DFT results

When ordered W0.5Mo0.5Ge2 [Cmmm] is calculated with DFT-r2SCAN, the average DOS within approximately ±0.2 eV of the Fermi level is 0.185 states/eV per atom, the free-carrier plasma energy averaged over all directions is 2.383 eV and the direction-averaged ρλ is 53.90 10⁻¹⁶ Ω m².

When PdAg [Fd-3m] is calculated with DFT-HSE06 (remark: doubtful), the average DOS within approximately ±0.2 eV of the Fermi level is 0.316 states/eV per atom.